DFT results

* Pb4SnSe2Te3 [#107], (100) facet, 6.7 Å thick film: hybrid DFT (HSE06) calculated electronic band gap 0.51 eV
* ScPt2Zn [P4/mmm], (110) surface, 7.0 Å film: vdW-DF calculated electronic band gap 0.00 eV
* NiCuS4, isolated sheet: DFT (PBEsol) density of states N(E) averaged over approximately EF ± 0.4 eV 0.408 states/eV per atom
* Ge2Mg2SeS2Te [Cm]: DFT (PBEsol) cell volume per atom 21.0 Å3/atom
* NbFeIrAl [#216], neutral Ir antisite on the Nb site (Ir(Nb)), supercell of 32 atoms: DFT (PBEsol) mean radial displacement of the defect's first coordination shell (positive outward) 0.006 Å, greatest distance moved by any host atom 0.060 Å
* Pd6Ag2Cu3 [#166]: EAM (force field) elastic constant C44 35.52 GPa, Poisson's ratio from the Hill-averaged bulk and shear moduli 0.378
* HfNiGe [#62], (010) facet, 9.6 Å thick film: hybrid DFT (HSE06) (remark: doubtful: it includes the strain energy of another functional's geometry) specific surface energy 2.35 J/m2
* EuHg3 [P63/mmc], (0001) surface, 10.1 Å film: hybrid DFT (HSE06) (remark: not the ground state) net magnetic moment μ 1.81 μB per atom
* TiW2NbSe8 [P-6m2]: rVV10 elastic constant C33 56.26 GPa, elastic constant C44 9.50 GPa, Poisson's ratio from the Hill-averaged bulk and shear moduli 0.275
* CuAu3Ag2In4Sn2 [#42]: r2SCAN+SOC (remark: doubtful: it includes the strain energy of another functional's geometry) mixing energy relative to Au2AgIn2Sn and Cu2AgIn2Sn in the P-4m2 structure -0.295 meV/atom
* UPO4Cl [#63]: v2-sregTM (remark: doubtful) density of states N(E) averaged over approximately EF ± 0.4 eV 0.405 states/eV per atom, spin polarization ratio near the Fermi energy 99.74 %
* ordered In0.5Ga0.5Bi [#12]: SevenNet-0 (machine-learned potential) lowest optical phonon frequency at Γ (imaginary shown as negative) 19.99 cm-1
* Mn2CoGa [#216], Ti-on-Co substitution (Ti(Co)), substitution level 1/8: r2SCAN+rVV10 (remark: doubtful) substitution energy E_sub 0.21 eV
* MgAgBi [P4/nmm], Se substituting for Bi, 1 in 8: MS0 density of states N(E) averaged over approximately EF ± 0.4 eV 0.266 states/eV per atom
* A15 Ti3Ir, Pd-on-Ti substitution (Pd(Ti)), substitution level 1/24: SevenNet-0 (machine-learned potential) substitution energy E_sub -0.51 eV
* FeTaTe3 [#11], isolated sheet, 2-layer: PBEsol+DMFT largest long-lived d-shell local moment in the paramagnetic state 1.898 Bohr magnetons, instantaneous d-shell moment (maximum over sites) 2.351 Bohr magnetons
* YScCu [#107], (110) facet, 14.1 Å thick film: hybrid DFT (HSE06) density of states N(E) averaged over approximately EF ± 0.2 eV 0.755 states/eV per atom
* Ba2MgAu4Zn3 [#115]: DFT (PBEsol) density of states N(E) averaged over approximately EF ± 0.4 eV 0.511 states/eV per atom
* TiMnRhGe [#216], (110) facet, 10.5 Å thick film: BEEF-vdW net magnetic moment μ 0.25 μB per atom
* Mg4PtCu [I422]: HSE12s density of states N(E) averaged over approximately EF ± 0.2 eV 0.401 states/eV per atom
* D019 Ti3In [#194], Mn-on-Ti substitution (Mn(Ti)), substitution level 1/18: DFT (LDA) (remark: doubtful: it includes the strain energy of another functional's geometry) substitution energy E_sub 1.53 eV
* NbSe2 (niobium diselenide) [#194]: vdW-DF-cx density of states N(E) averaged over approximately EF ± 0.4 eV 0.639 states/eV per atom
* Mg3Ru3Ga2B [P-62m]: hybrid DFT (HSE06) density of states N(E) averaged over approximately EF ± 0.4 eV 0.308 states/eV per atom
* NiGaSnSiO6 [#146]: BLYP (remark: doubtful: it includes the strain energy of another functional's geometry) enthalpy of formation -1.46 eV/atom
* PtPdIn [#12], (010) facet, 8.2 Å thick film: DFT (r2SCAN) average distance from each atom to its closest neighbor 2.737 Å, slab thickness d between the centres of the outermost atoms 6.398 Å, minimum interatomic distance 2.691 Å
* LaAg4In8 [#12]: DFT (r2SCAN) density of states N(E) averaged over approximately EF ± 0.4 eV 0.349 states/eV per atom, Hill shear modulus 17.79 GPa, aggregate Young's modulus Y (VRH) 48.85 GPa, Poisson's ratio from the Hill-averaged bulk and shear moduli 0.373
* Na2AuBi [#63], Sn-on-Bi substitution (Sn(Bi)), substitution level 1/8: DFT (r2SCAN) (remark: doubtful) total spin moment ms of the cell 0.408 Bohr magnetons, maximum local spin moment 0.085 Bohr magnetons
* NbV2Mo [#123], (110) facet, 6.5 Å thick film: optB88-vdW density of states N(E) averaged over approximately EF ± 0.2 eV 1.429 states/eV per atom
* MoWPt4Si6 [Pm]: revTPSS (remark: doubtful: it includes the strain energy of another functional's geometry) enthalpy of formation -0.64 eV/atom
* Ta2VMoC2 [#156], neutral interstitial C (C(i)), supercell of 24 atoms: DFT (r2SCAN) greatest distance moved by any host atom 0.149 Å
* Ca2Ni4InSb3 [#115], neutral Ni monovacancy (V(Ni)) (site 1 of 3), relative to the pure elements, supercell of 30 atoms: MACE-MPA-0 (machine-learned potential) defect formation enthalpy ΔHf 0.39 eV
* CaAg2Ga2 [P4/nmm]: SevenNet-0 (machine-learned potential) (remark: without LO-TO splitting) highest phonon wavenumber at q = 0 (without LO–TO splitting) 205 cm-1